Calculated properties

| formula | space group | theory | result |
|---|---|---|---|
| Au₆CaSr₂ | P6/mmm | r2SCAN | Sr 4d partial density of states at the Fermi level per eV per Sr atom 0.34; Ca 3d partial density of states at the Fermi level per eV per Ca atom 0.24; Au 5d partial density of states at the Fermi level per eV per Au atom 0.050 |
| Au₃Mg₃Zn₂ | Immm | r2SCAN | Au 5d partial density of states at the Fermi level per eV per Au atom 0.054; Zn 3d partial density of states at the Fermi level per eV per Zn atom 0.005 |
| Sc3Fe8Zn | R3m | r2SCAN | Sc 3d partial density of states at the Fermi level per eV per Sc atom 0.36; Fe 3d partial density of states at the Fermi level per eV per Fe atom 0.45; Zn 3d partial density of states at the Fermi level per eV per Zn atom 0.016 |
| InGa | C2/m | r2SCAN | In 5s partial density of states at the Fermi level per eV per In atom 0.093; In 5p partial density of states at the Fermi level per eV per In atom 0.31; Ga 4s partial density of states at the Fermi level per eV per Ga atom 0.082; Ga 4p partial density of states at the Fermi level per eV per Ga atom 0.30 |
| TiCu4Zn | Pmmm | r2SCAN | Ti 3d partial density of states at the Fermi level per eV per Ti atom 1.45; Cu 3d partial density of states at the Fermi level per eV per Cu atom 0.10; Zn 3d partial density of states at the Fermi level per eV per Zn atom 0.008 |
| Si₂SrZn | Cmcm | r2SCAN | Sr 4d partial density of states at the Fermi level per eV per Sr atom 0.25; Zn 3d partial density of states at the Fermi level per eV per Zn atom 0.012; Si 3p partial density of states at the Fermi level per eV per Si atom 0.28 |
| TiW5 | Cmmm | r2SCAN | Ti 3d partial density of states at the Fermi level per eV per Ti atom 0.60; W 5d partial density of states at the Fermi level per eV per W atom 0.36 |
| CoNi₅Pt₆ | Cmmm | r2SCAN | Co 3d partial density of states at the Fermi level per eV per Co atom 1.38; Ni 3d partial density of states at the Fermi level per eV per Ni atom 1.13; Pt 5d partial density of states at the Fermi level per eV per Pt atom 0.44 |